First-principles data

bare Ru(0001), (ethylcyclopentadienyl)(pyrrolyl)ruthenium adsorbed on a full inhibitor layer of butanethiol (bound by BuSH → C4H9S* + ½ H2; 5.7 per nm²), 1.57 nm² cell, gas at 10 Pa / transition-state theory on r2SCAN+rVV10 (remark: not checked against measurements; with estimated vibrations) / log10 of the fractional coverage of physisorbed or chemisorbed intact molecules in equilibrium with the gas at 250 °C, not counting reactions -10.0
B(NMe2)3 adsorbed on α-cristobalite SiO2(101) with 4.9 single silanols per nm², undissociated, 0.61 molecules/nm² / ωB97M-V//r2SCAN+rVV10 (remark: the same calculation in r2SCAN+rVV10 missed its lab check) / energy of adsorption, negative when adsorption is favorable -0.84 eV
clean Ge(001)-(2×1) under −3.0% biaxial strain, reaction SiH3CH3(g) → SiH2CH3* + H* (dissociative adsorption) at the two atoms of one dimer (bare Ge and bare Ge), 2.41 nm² surface cell / transition-state theory on rev-vdW-DF2//r2SCAN+rVV10 (remark: r2SCAN+rVV10 missed its lab check on barriers) / log10 of the reaction rate per free site in s⁻¹ from the gas at 1 Torr and 300 °C -1.6 / log10 of the reaction rate per free site in s⁻¹ from the gas at 1 Torr and 400 °C -1.0 / log10 of the reaction rate per free site in s⁻¹ from the gas at 1 Torr and 500 °C -0.5 / log10(k/s⁻¹) from the adsorbed state at 300 °C 6.0 / log10(k/s⁻¹) from the adsorbed state at 400 °C 7.0 / log10(k/s⁻¹) from the adsorbed state at 500 °C 7.7
gas-phase ligand exchange Cu(dmap)2 + BH3 → CuH(dmap) + BH2OCH(CH2N(CH3)2)(CH3), dmap: 1-dimethylamino-2-propoxide / PBE0-D3(BJ)//ωB97X-D3(BJ) (remark: not checked against measurements) / transition-state enthalpy at 298 K (relative to the separated reactants, doublet path, step 2 of 2) -72.3 kJ/mol